DFT results

Compound, Symmetry, System, Method, Remark, Result, experiment
B2 MnPd, Pm-3m, -2% biaxial strain in the (110) plane, DFT (LDA), not the ground state, "D(E) averaged from about 0.2 eV below to about 0.2 eV above EF 0.708 states/eV per atom; spin polarization near EF -55.88 %; highest spin moment of any atom 3.650 μ_B; average in-plane normal stress (+ tensile, − compressive) -6.396 GPa", "unstrained MnPd (CuAuI type, P4/mmm): ordered moment 4.4 μB (for Mn, 298 K, neutron diffraction)"
PdNb2Te6, C2/m, -, rVV10, -, ΔEf -0.34 eV/atom, -
CdSnPAs, I2_12_12_1, -1% equibiaxial strain in (100), DFT (PBEsol), -, "E_strain 1.256 meV atom⁻¹; average in-plane normal stress (+ tensile, − compressive) -0.768 GPa", -
Ga3Al2N4P, R3m, -0.5% equibiaxial strain in (10-10), DFT (PBEsol), -, softest optical mode frequency at q = 0 (negative if unstable) 62.71 cm^-1, -